* Cu2AgIn in P4/mmm: DFT (PBEsol) E_f 0.01 eV/atom
* MnPtTeSe in Pmma, 1/1 superlattice: DFT (PBEsol) (remark: not the ground state) E_f -0.13 eV/atom
* TaTiNb2Re4 in P2/m, 1/1 superlattice: LAK E_f -0.31 eV/atom
* BAlSb2 in P3m1: DFT-LDA E_f 0.30 eV/atom
* Ta2SnSiC4 in P3m1, 1/1 superlattice: DFT (PBE) (remark: doubtful: it includes the strain energy of another functional's geometry) E_f 0.34 eV/atom
* Sb2SSeI2 in Pmn21: DFT-LDA (remark: doubtful: it includes the strain energy of another functional's geometry) E_f -0.53 eV/atom
* Ta2W2GeSi7 in Pm, 2/2 superlattice: r2SCAN meta-GGA E_f -0.29 eV/atom
* cubic MgAgF3: DFT (PBE) E_f -2.50 eV/atom
* Sc2V2AlGaAs2 in Pm, 1 + 1 superlattice: PET-OMAD-S (machine-learned potential) E_f -0.50 eV/atom
* In2GaAs3 in I-4m2: PET-OMat-S (machine-learned potential) E_f -0.25 eV/atom
* LaPd2GaSb in Pma2, 2 + 2 superlattice: PET-MAD-S 1.6 (machine-learned potential) E_f -0.95 eV/atom
* Cs2Pb2Br3Cl3 in R-3m, 1 + 1 superlattice: DFT (PBEsol) E_f -1.48 eV/atom
* RbAgY2F8 in P2/m, 1 + 1 superlattice: DFT (PBE) (remark: doubtful: it includes the strain energy of another functional's geometry) E_f -3.39 eV/atom
* B2CTe, sheet: DFT-LDA (remark: doubtful: it includes the strain energy of another functional's geometry) E_f 0.81 eV/atom
* Cr3Si-type Nb3Sb: DFT (PBE) E_f -0.29 eV/atom
* HfTiZr2N4 in Pmm2, 2/2 superlattice: DFT (PBE) E_f -1.73 eV/atom
* TiW2VC2 in Pm: r2SCAN meta-GGA E_f -0.45 eV/atom
* MgCdGe2As4 in I-4, 1/1 superlattice: MACE-MPA-0 (machine-learned potential) E_f -0.18 eV/atom
* ScVAlAs in Pm: optB86b-vdW (remark: doubtful: it includes the strain energy of another functional's geometry) E_f -0.40 eV/atom
* AgAuY2O4 in P-6m2: DFT (PBEsol) E_f -2.29 eV/atom
* Lu2Au2SnGe in P3m1, 1 + 1 superlattice: r2SCAN meta-GGA E_f -0.81 eV/atom
* TaWGeSi3 in Cm: PET-MAD-S 1.6 (machine-learned potential) E_f -0.24 eV/atom
* Sn2Pb2S2SeTe in Pm, 2 + 2 superlattice: DFT (PBEsol) E_f -0.40 eV/atom
* AlInGa2Sb4 in P222, 1/1 superlattice: PET-OMat-S (machine-learned potential) E_f 0.04 eV/atom
* Ga2AlInN2As2 in P3m1, 3 + 3 superlattice: DFT (PBEsol) E_f -0.04 eV/atom
* Hf6AlSn in Pm-3: rev-vdW-DF2 (remark: doubtful: it includes the strain energy of another functional's geometry) E_f -0.21 eV/atom
* KNaLi2Cl2I2 in R3m, 1/1 superlattice: PBE+D3 E_f -1.80 eV/atom
* zirconium(IV) chloride in P2/c: MACE-MPA-0+D3(BJ) (machine-learned potential) E_f -2.01 eV/atom; vs experiment: formation enthalpy = -982 kJ/mol (298 K)
* HfZrTi2Nb2N6 in P3m1, 1/1 superlattice: AM05 E_f -1.79 eV/atom
* Sn2Ge2TeSSe2 in Pm, 1/1 superlattice: MS2 (remark: doubtful: it includes the strain energy of another functional's geometry) E_f -0.27 eV/atom
* CrNi3 in Pmmn: r2SCAN meta-GGA (remark: not the ground state; doubtful: it includes the strain energy of another functional's geometry) E_f 0.08 eV/atom
* LiAg3 in I4/mmm: optB86b-vdW (remark: doubtful: it includes the strain energy of another functional's geometry) E_f -0.13 eV/atom